1. Be2Cd3SeTe4 (#119): PBEsol+U harmonic average of the effective mass of holes over crystal directions 0.208 m₀
2. Hg2Pb3S6Zn (#156): LDA harmonic average of the effective mass of holes over crystal directions 0.275 m₀
3. Mo2S8Zr (#164): r2SCAN+D3(BJ) harmonic average of the effective mass of holes over crystal directions 0.715 m₀
4. F4LiMgTl (#107): mBEEF harmonic average of the effective mass of holes over crystal directions 1.569 m₀
5. Cl4CuIn (#82): vdW-DF3-opt2 (remark: doubtful) harmonic average of the effective mass of holes over crystal directions 5.005 m₀
6. AsPTe3 (#8): r2SCAN+D3(BJ) (remark: doubtful: the gap is so narrow that the bands may be inverted) harmonic average of the effective mass of holes over crystal directions 0.159 m₀
7. AlKO4Si (#82): PBEsol harmonic average of the effective mass of holes over crystal directions 2.480 m₀, G_VRH 16.09 GPa, aggregate Young's modulus Y (VRH) 43.99 GPa, elastic stiffness coefficient c11 117.9 GPa, elastic stiffness coefficient c12 9.97 GPa
8. Pb3SnTe4 (#12): GAM (remark: doubtful) harmonic average of the effective mass of holes over crystal directions 0.162 m₀
9. copper(I) tetrabromoaluminate (#82): r2SCAN (remark: doubtful) harmonic average of the effective mass of holes over crystal directions 4.042 m₀
10. IO2PbSb (#11): LDA harmonic average of the effective mass of holes over crystal directions 1.209 m₀
11. Cd4SSeTe2 (#111): r2SCAN harmonic average of the effective mass of holes over crystal directions 0.231 m₀
12. NbO10P2Ta (#38): PBEsol harmonic average of the effective mass of holes over crystal directions 1.760 m₀, G_VRH 40.24 GPa, aggregate Young's modulus Y (VRH) 109.0 GPa, Poisson's ratio (Voigt–Reuss–Hill average) 0.354, polycrystalline longitudinal sound velocity 6.398 km/s